optB88-vdW//rev-vdW-DF2 run on trigonal intermetallic Ni2Al3(0001) surface (P-3m1, trigonal), outer planes as cut: Ni/Al/Al/Ni at depths of 0.0/1.0/2.4/3.5 Å, axes: 4.0 × 4.0 × 4.9 Å (remark: not checked against measurements) finished: surface energy σ (at mid-range chemical potentials) = 2.88 J m-2
r2SCAN+rVV10 run on Si(110) slab with H atoms on the remaining surface sites, band of the antisymmetric Si-H stretch of SiH3 bonded to Ge (one mode per cell) at the reacting site after the step SiH4(g) → SiH3* + H* (at two bonded surface atoms (bare Ge and bare Ge)), 1.3 nm² cell (remark: not checked against measurements; this method's intensities are noisy on Si and Ge, and weak ones by twofold or more; the product may have lower forms) finished: infrared band strength per cell for out-of-plane polarisation = 0.3 km/mol
DD-RSH-CAM run on rutile MgF2, P at an interstitial site finished: dNN(P–F) at q = +5 = 1.58 Å, dNN(P–F) at q = +3 = 1.53 Å, dNN(P–F) at q = +2 = 1.60 Å, dNN(P–F) at q = +1 = 1.74 Å, dNN(P–F) at q = 0 = 1.61 Å, dNN(P–F) at q = -1 = 1.71 Å
r2SCAN run on wurtzite Al0.67Sc0.33N with compensating vacancies on 2.08% of the cation sites and compensating vacancies on 2.08% of the N sites, stress-free, one quasi-random Al31Sc16N47 cell, single domain finished: elastic stiffness constant C11 = 288 GPa, elastic stiffness constant C12 = 141 GPa, elastic stiffness constant C13 = 122 GPa, elastic stiffness constant C33 = 186 GPa, elastic stiffness constant C44 = 95 GPa
HSE06 run on α-quartz SiO2, Fe at an interstitial site, net spin 3 μB at charge -1 and 2 μB at charge -2, in a metastable form at charge -1 (remark: such values missed their lab check) finished: ΔE_rel at q = -1, initial geometry q = -2 = 1.34 eV, HR factor, q = -1, starting at the q = -2 geometry = 49, effective vibrational quantum ħΩ at charge -1 along the generalized coordinate Q between charge states -1 and -2 = 22 meV, ΔE_rel at q = -2, initial geometry q = -1 = 1.46 eV, HR factor, q = -2, starting at the q = -1 geometry = 59, effective vibrational quantum ħΩ at charge -2 along the generalized coordinate Q between charge states -1 and -2 = 20 meV
PBEsol run on wurtzite GaN with 33.3% Y on the cation sublattice, (0001) film at +2% biaxial strain, one quasi-random Ga32Y16N48 cell (remark: not checked against measurements) finished: unit-cell dimension a = 3.465 Å, c lattice parameter = 5.177 Å
PBE0-D3(BJ)//ωB97X-D3(BJ) run on gaseous Si(nBu)F3, name: butyltrifluorosilane (remark: this method's mean absolute error is over its lab check's limit; the ion is at best metastable; a dipole-bound anion wouldn't show in this basis) finished: adiabatic EA = -0.82 eV
rev-vdW-DF2 run on amorphous Al2O3 with 7.2 OH/nm², band of the Si-O stretch of O bonded to Al and Si (mixed with the Al-O stretch of O bonded to Al and Si; one mode per cell) at the reacting site after the step O-H* + SiMe3(NMe2) → O-SiMe3* + HNMe2, 1.1 nm² cell (remark: not checked against measurements; one small patch, and a learned potential made the glass; the product may have lower forms) finished: infrared band strength per cell for out-of-plane polarisation = 160 km/mol
r2SCAN run on tetragonal In (I4/mmm, tetragonal), body-centred tetragonal structure, in tension along [110], other stresses relaxed (remark: in r2SCAN the structure is unstable, or nearly so, even before it's strained) finished: strain energy at 1% tensile strain = 0.1 meV atom⁻¹, strain energy at 1.75% tensile strain = 0.4 meV atom⁻¹, strain energy at 2.1% tensile strain = 0.5 meV atom⁻¹, strain energy at 2.5% tensile strain = 0.7 meV atom⁻¹
LAK on r2SCAN geometries run on amorphous indium gallium zinc oxide with an atomic ratio of In:Ga:Zn = 1:3:2, Ga atom (bonded to 4 O at 1.83 to 1.87 Å), defect-free, quenched sample 3 (remark: such values missed their lab check; a learned potential made the glass; the sign means little, as η is near 1) finished: ⁷¹Ga quadrupole coupling C_Q (eQV_zz/h) = -14.2 MHz
r2SCAN run on 4H-SiC (P63mc), F on C's site next to Ga on Si's site, 4H polytype, charge 0, Cs symmetry, atom: the defect's F, with 1 Si and 1 Ga as neighbours finished: Einstein frequency along the stiffest axis (all other atoms fixed) = 588 cm⁻¹, ν̃_E (intermediate-stiffness axis, all other atoms fixed) = 284 cm⁻¹, Einstein-oscillator wavenumber ν̃_E for one atom vibrating along its axis of smallest force constant in an otherwise rigid lattice = 221 cm⁻¹
r2SCAN on HSE06 geometries run on beta-Si3N4, Ge–O defect pair (Ge_Si–O_i), charge -1, spin 1/2, about C1 symmetry, nucleus: N with 3 Si at 1.73 to 1.75 Å, 4.88 Å from the atom with the most spin (remark: this charge is never the stable one; in a test radical the isotropic part was over 25% off the all-electron value) finished: ¹⁴N isotropic hyperfine coupling constant = 1.51 MHz, axial part b of the ¹⁴N hyperfine interaction (A∥ = a_iso + 2b) = 0.57 MHz
r2SCAN+rVV10 run on bare, unpassivated (-111) surface of the monoclinic polymorph of ZrO2, O atom (bonded to C, and to Zr of the surface; O-C 1.17 Å, O-surface Zr 2.44 Å; one of 2 alike) of intact adsorbed Mo(CO)6, coverage 0.75 per nm² finished: Δz above the uppermost heavy atom of the adsorbate-free surface = 1.4 Å
LAK on r2SCAN geometries run on amorphous In-Ga oxide (In:Ga = 1:5), O atom (bonded to 3 Ga; 2.69 Å from the defect) at an O vacancy (charge 0; the missing O was bonded to 3 Ga; nearest metals Ga at 1.5 Å, Ga at 1.8 Å, Ga at 2.1 Å, Ga at 3.2 Å and Ga at 3.5 Å) (remark: such values missed their lab check; a learned potential made the glass) finished: electric quadrupole coupling constant C_Q of the O-17 nucleus = 4.66 MHz
transition-state theory on rev-vdW-DF2//r2SCAN+rVV10 run on hydroxylated rutile SnO2(110), with 4.7 terminal OH and 4.7 bridging OH per nm², (dimethylamino)trimethylsilane adsorbed, 1.29 nm² cell, gas at 10 Pa (remark: not checked against measurements; a lower, reacted state exists; sensitive to the slab's thickness) finished: log10 of the equilibrium site occupancy (fraction of sites) by the intact molecule at 250 °C, neglecting reactions = -7.5
RPBE run on titanium at the (11-23)[1-100] symmetric tilt grain boundary in hcp ruthenium, one solute atom per 0.83 nm² (remark: only its sign in r2SCAN was checked against measurements) finished: Δ(2γ_int) per solute atom in the Rice-Wang model, solute at its most stable site on either fracture surface (negative = embrittling) = 0.14 eV